DFT results

Hf2PbC (space group P63/mmc) | r²SCAN | DOS near E<sub>F</sub> (about ±0.4 eV): 0.361 states/eV per atom
Zn<sub>6</sub>S<sub>2</sub>SeTe<sub>3</sub> (space group No. 8) | rSCAN (remark: doubtful: it includes the strain energy of another functional's geometry) | formation energy per atom: -0.71 eV/atom
Cu2HPS4 (space group P1) | r²SCAN | bulk elastic modulus: 50 GPa
Zr<sub>2</sub>O (space group No. 136), (001) facet, t<sub>film</sub> = 9.8 Å | HSE12s | DOS near E<sub>F</sub> (about ±0.2 eV): 0.573 states/eV per atom